{"formula": "Fe2Pd3Pt3", "sg": "Fmmm", "xc": "HSE06", "remark": "not the ground state", "calculated bandgap energy [eV]": 0.0}